First-principles data

Q: What does r2SCAN give for MoCo2Al [Fm-3m] (+1.5% uniaxial strain along [001])?
A: The magnetic moment per atom is 0.74 μ_B/atom.

Q: What does PBEsol give for a 2D slab of VMoSeTe3?
A: The magnetic moment per atom is 0.15 μ_B/atom.

Q: What does PBE0 give for tetragonal K2MgCrF6 [I4/mmm] (under 5 GPa)?
A: The magnetic moment per atom is 0.40 μ_B/atom.

Q: What does AM05 give for cubic Sr2HfFeO6 [Fm-3m] (ε_biax = +1.6% in the (001) plane, all other strains zero)?
A: The magnetic moment per atom is 0.20 μ_B/atom.

Q: What does PBE give for tetragonal Al2MnCu [P4/mmm]?
A: The magnetic moment per atom is 0.55 μ_B/atom.

Q: What does PBEsol give for Co7AuIn4 [P2/m]?
A: The magnetic moment per atom is 0.61 μ_B/atom.

Task: estimate the PBE+U result for monoclinic Ni2ZnNb2O8 [C2/c].
Answer: magnetic moment per atom 0.00 μ_B/atom

Task: estimate the PBE+U result for trigonal K2Mn2Sn2O7 [P-31m].
Answer: magnetic moment per atom 0.00 μ_B/atom

Q: What does PBEsol give for cubic Sr2OsGaO6 [Fm-3m] (remark: not the ground state)?
A: The magnetic moment per atom is 0.28 μ_B/atom.

Q: What does PBE give for rhombohedral Li8FeZnGe3 [R3c]?
A: The magnetic moment per atom is 0.22 μ_B/atom.

Q: What does PBEsol give for orthorhombic BaNiF4 [Cmc21] ([100] axis strained uniaxially by +1.5%)?
A: The magnetic moment per atom is 0.33 μ_B/atom.

Experimentally, Co (Fm-3m) has a saturation moment per atom of 1.8 μB (fcc).
Task: estimate the LDA result for Co [Fm-3m].
Answer: magnetic moment per atom 1.54 μ_B/atom

Task: estimate the PBE+U result for monoclinic Fe3NiBi8O16 [C2].
Answer: magnetic moment per atom 0.07 μ_B/atom

Task: estimate the LDA result for monoclinic Fe5Co3B4 [Cm] (ε_biax = -2.4% in the (010) plane, all other strains zero) (remark: doubtful).
Answer: magnetic moment per atom 0.71 μ_B/atom

Q: What does LDA give for Co2Cu3 [R-3m] (+3% biaxial strain in the (0001) plane)?
A: The magnetic moment per atom is 0.59 μ_B/atom.

Q: What does PBE+D3(BJ) give for hexagonal TaVSe2Te2 [P-6m2] (lattice fixed to that of TaNbSe2Te2)?
A: The magnetic moment per atom is 0.16 μ_B/atom.

Task: estimate the AM05 result for Fe2Pd [P-6m2].
Answer: magnetic moment per atom 1.56 μ_B/atom

Task: estimate the r2SCAN result for cubic CoCu2 [Fm-3m].
Answer: magnetic moment per atom 0.70 μ_B/atom

Task: estimate the WC result for rhombohedral ScBi2FeO6 [R3].
Answer: magnetic moment per atom 0.50 μ_B/atom

Task: estimate the WC result for A15 V3Ga [Pm-3n] (spins alternating (111) planes).
Answer: magnetic moment per atom 0.00 μ_B/atom

Q: What does PBE give for tetragonal La2CoO4 [I4/mmm] (biaxially strained by +1% in the (110) plane)?
A: The magnetic moment per atom is 0.23 μ_B/atom.

Task: estimate the r2SCAN result for wüstite (FeO) ([111] axis strained uniaxially by +1.5%).
Answer: magnetic moment per atom 2.00 μ_B/atom

Q: What does PBE give for tetragonal Nb2CuCo [P4/mmm]?
A: The magnetic moment per atom is 0.00 μ_B/atom.

Task: estimate the r2SCAN result for cubic AgCo3 [Pm-3m] (lattice fixed to that of RhCo3).
Answer: magnetic moment per atom 1.42 μ_B/atom